DFT results

compound & symmetry & theory & spin-wave bandwidth (linear response) [meV] & θ_CW (linear response) [K] & spin-wave velocity (linear response) [km/s] \\
\hline
tetragonal SrLaFeO4 & P4/mmm, No. 123 & r2SCAN linear response & 131 & -1088 & 49.1 \\